First-principles data

| Crystal | Case | Theory | Result |
|---|---|---|---|
| single O adsorbate per surface cell on the (110) surface of CsCl-type NiAl | cell cross-section parallel to the surface: 93 Å² | DFT-r2SCAN | mean Al-O bond length between added atoms and the substrate 1.80 Å; mean Ni-O bond length between added atoms and the substrate 1.96 Å |
| IrAl (110) face, CsCl-type, carrying 15.8 deposited oxygen atoms per square nanometre, put down at random and annealed | averaged over 2 independent structures, in-plane cell area 101 Å² | DFT-r2SCAN | mean Al-O bond length between added atoms and the substrate 1.78 Å; mean Ir-O bond length between added atoms and the substrate 2.16 Å |